Simulation summary

DFT-PBEsol gives HgZn₃Se₄ (Pmn2₁, orthorhombic) (remark: doubtful) a low-frequency dielectric constant of 12.5.

DFT (LDA) predicts that Cs₄BeP₂ (R3̄m, rhombohedral) has a low-frequency dielectric constant of 9.4.

DFT-PBEsol predicts that ScInN₂ (P3m1, trigonal) has a low-frequency dielectric constant of 13.1.

DFT-PBEsol predicts that Na2CdBrCl3 (Amm2) has a low-frequency dielectric constant of 6.0.

DFT-PBEsol gives SnSbO₂Cl (Cmcm, orthorhombic) a low-frequency dielectric constant of 44.4.

DFT-PBEsol predicts that MgZnO₂ (P6̄m2, hexagonal) has a low-frequency dielectric constant of 11.4.

DFT-PBEsol gives Li₂RaSiS₄ (I4̄2m, tetragonal) a low-frequency dielectric constant of 9.0.

DFT-PBEsol predicts that Sr₂CaMgCl₈ (Immm, orthorhombic) has a low-frequency dielectric constant of 7.8.

DFT-PBEsol predicts that Ba₃La₃AsP₂Se₃ (Cm, monoclinic) (remark: doubtful) has a low-frequency dielectric constant of 24.1.

DFT-PBEsol predicts that BiAl₃O₆ (C2, monoclinic) has a low-frequency dielectric constant of 8.5.

DFT-PBEsol gives TiSi6C7 (Imm2) (remark: doubtful) a low-frequency dielectric constant of 13.1.

DFT-PBEsol predicts that La₃GaAl₄O₁₂ (Cm, monoclinic) has a low-frequency dielectric constant of 13.7.

DFT-PBEsol gives BaSrSnTiO₆ (F4̄3m, cubic) a low-frequency dielectric constant of 41.4.

DFT-PBEsol predicts that B4AsP3 (P-43m) (remark: doubtful) has a low-frequency dielectric constant of 9.7.

DFT-PBEsol predicts that Li₂SiSe₃ (Cmc2₁, orthorhombic) has a low-frequency dielectric constant of 7.7.

DFT-PBEsol predicts that Ca₃Hf₂TiIr₃Ga₃ (Imm2, orthorhombic) (remark: doubtful) has a low-frequency dielectric constant of 38.5.

DFT-PBEsol gives Ba₂SnTiO₆ (Fm3̄m, cubic) a low-frequency dielectric constant of 30.9.

DFT (r2SCAN) predicts that In₃Al₂GaP₆ (Cm, monoclinic) has a low-frequency dielectric constant of 11.3.

DFT-PBEsol predicts that Mg₂SnSiN₄ (I4̄2m, tetragonal) has a low-frequency dielectric constant of 9.6.

DFT-PBEsol gives YAl₂InN₄ (C2/m, monoclinic) a low-frequency dielectric constant of 31.0.

r2SCAN+D3(BJ) gives Sc₄Al₃N₇ (R3m, rhombohedral) a low-frequency dielectric constant of 32.7.

DFT-PBEsol gives H₈N₂ClF (F4̄3m, cubic) a low-frequency dielectric constant of 29.8.

DFT-PBEsol gives Zn₃SiGe₂C₃S₃ (P31m, trigonal) a low-frequency dielectric constant of 11.4.

DFT-PBEsol gives Ga2AlPAs2 (Imm2) (remark: doubtful) a low-frequency dielectric constant of 13.6.